Within r2SCAN+rVV10, a surface Ga atom (bonded to 3 O, and to Co of the adsorbate; 1.9 Å below the adsorbate-free surface's top heavy atom) beside intact adsorbed CoCp(CO)2 on InGaZnO<sub>4</sub> (amorphous, bare surface) (coverage 0.86 per nm²) (remark: one small patch, and a learned potential made the glass; a bond of the surface opens) is found to have a distance from Ga to its nearest bonded O neighbour of 1.84 angstrom, a maximum bond distance r<sub>max</sub>(Ga–O) of 1.93 angstrom and an interatomic distance of the Ga-Co bond (substrate to adsorbate) of 2.30 angstrom.